First-principles data

formula; symmetry; system; theory; remark; result
Mo; Im-3m, no. 229; free-standing [110] nanowire (d = 0.79 nm), 14 atoms per period; r2SCAN; magnetic here, unlike the bulk, perhaps spuriously; electronic density of states at the Fermi energy, N(EF) 0.968 states/(eV atom)
the gas-phase dissociation Mo(CO)(CNMe) → Mo(CNMe) + CO; -; CNMe: methyl isocyanide; B2GP-PLYP-D3(BJ)//ωB97X-D3(BJ); "not checked against measurements; a ground state's spin is unsure; spin-contaminated"; bond cleavage energy at 0 K 1.93 eV
a-SiO2 with a surface OH coverage of 4.1 per nm²; -; "reaction O-H* + Ru(PhEt)(Et-chd) → O-Ru(PhEt)(Et-chd·H)* (Ru(PhEt)(Et-chd) = (1-ethyl-1,4-cyclohexadiene)(ethylbenzene)ruthenium) at a full inhibitor layer of butylphosphonic acid (bound by BuPO3H2 + OH* → PC4H10O3* + H2O; 3.4 per nm²), at a gas pressure of 10 Pa, in a 1.45 nm² simulation cell"; transition-state theory on rev-vdW-DF2//r2SCAN+rVV10; "not checked against measurements; a structure isn't fully relaxed; from a constrained structure, not a true saddle; one patch of a glass that a learned potential made; the slab has a lower form; with estimated vibrations"; log10 of the surface reaction rate constant relative to the adsorbed state, k in s⁻¹, T = 250 °C -51.6
a-In–Ga–Zn–O with cation ratio In:Ga:Zn = 4:1:1; -; "Zn atom (bonded to 4 O; 3.74 Å from the defect) at an O vacancy (charge 0; the missing O was bonded to 1 In, 1 Ga and 2 Zn; nearest metals Ga at 1.6 Å, In at 1.7 Å, Zn at 2.4 Å, Zn at 2.5 Å and Zn at 3.5 Å)"; LAK on r2SCAN geometries; "such values missed their lab check; a learned potential made the glass"; ⁶⁷Zn C_Q 29.0 MHz
wurtzite Al0.67Sc0.33N with 8.33% Ga on the cation sublattice; -; film orientation (0001), +1% biaxial strain, Al28Sc16Ga4N48 simulation cell, one quasi-random structure; r2SCAN+rVV10; this method missed its lab check; k_t² 25.7 %
clean Ru(0001) surface; -; "reaction [C2H5O]* + Hf(MeCp)2Me(OMe) → Me* + [C2H5O]Hf(MeCp)2(OMe) (Hf(MeCp)2Me(OMe) = methoxo(methyl)bis(methylcyclopentadienyl)hafnium) at a full inhibitor layer of ethanol (bound by EtOH → C2H5O* + ½ H2; 5.7 per nm²), supercell area of 1.57 nm²"; r2SCAN+rVV10; "not checked against measurements; the separated products may be too high"; ΔEr for non-interacting reactants going to non-interacting products -0.03 eV
SiCl3N(CH3)2(ads) → SiCl2N(CH3)2(ads) + Cl(ads) on CoSi2(110) with mixed Co/Si termination; -; -; harmonic transition-state theory on RPBE//rev-vdW-DF2; the reactant is unbound in this method, so this means little; "log10 of the forward rate constant in s⁻¹ at 200 °C 2.3; log10 of the forward rate constant in s⁻¹ at 300 °C 3.8; log10 of the forward rate constant in s⁻¹ at 400 °C 4.9"
a-HfO2 with a surface OH coverage of 6.7 per nm²; -; "reaction HfCl4 → HfCl3* + Cl* at a full inhibitor layer of butanethiol (bound by BuSH + OH* → C4H9S* + H2O; 3.3 per nm²), supercell area of 1.19 nm²"; rev-vdW-DF2//r2SCAN+rVV10; "not checked against measurements; an unconfirmed saddle; one patch of a glass that a learned potential made"; "ETS − E(separated reactants) -0.59 eV; energy barrier with respect to the adsorbed state 0.64 eV; transition-state energy difference between the inhibited and uninhibited surfaces (inhibited − uninhibited, each at its best site) 1.17 eV"
the reaction CH3NC* → CH2NC* + H* on Ni(111); -; -; RPBE//rev-vdW-DF2; not checked against measurements; reaction energy at infinite separation of the adsorbed species 0.52 eV
the gas-phase dissociative electron attachment e⁻ + YCl2(OMe) → YCl(OMe) + Cl⁻; -; -; r2SCAN-D4//ωB97X-D3(BJ); not checked against measurements; reaction threshold energy from thermochemistry at 0 K 1.72 eV
amorphous InGaZnO4; -; "O atom (neighbours Zn at 1.95 Å (which has 4 O), Zn at 2.04 Å (4 O), In at 2.13 Å (5 O), In at 2.38 Å (6 O); 2.61 Å from the defect) at interstitial H (charge 0; as H on metal; nearest metals Zn at 1.7 Å, In at 1.9 Å, Ga at 2.8 Å, Zn at 2.8 Å and In at 2.9 Å)"; HSE06 on r2SCAN geometries; "a learned potential made the glass; the structure isn't a minimum in HSE06; this form is never the stable one in HSE06"; "Ns↑ − Ns↓ in the atom's PAW sphere 0.002 electrons; l = 1 projected spin population in the atom's PAW augmentation sphere 0.063 electrons"
gas-phase ion-pair formation e⁻ + AlH3(py) → AlH3⁻ + pyridine⁺ + e⁻; -; py: pyridine; r2SCAN-D4//ωB97X-D3(BJ); not checked against measurements; reaction threshold energy from thermochemistry at 0 K 9.58 eV